Task: estimate the GW (G0W0 from r2SCAN) result for potassium aluminum telluride (KAlTe$_{2}$) [I4/mcm, tetragonal].
Answer: calculated bandgap 3.14 eV

Task: estimate the r2SCAN+rVV10 result for scandium hafnium mercury carbide (Sc$_{2}$HfHg$_{3}$C$_{2}$) [P$\bar{3}$m1, trigonal].
Answer: hyperbolic bandwidth 0.11 eV, C*$_{ab}$ 1, lightness in CIE L*a*b* colour space 79, colour coordinate a* 1, yellowness (b*) 0.00 and lowest plasma energy E$_{p}$ over electric-field directions 2.22 eV